Computed values

KRbCdCl₂Br₂ in Cmcm, no. 63 by MS1 -> mixing energy relative to Rb₂CdCl₂Br₂ and K₂CdCl₂Br₂ in the I4/mmm structure 1.426 meV per atom